Calculated properties

## hexagonal ordered Sn0.25Ge0.75 [No. 187], Bi-on-Sn substitution, Bi doping level: 25%
r2SCAN results
computed gap between filled and empty levels: 0.000 eV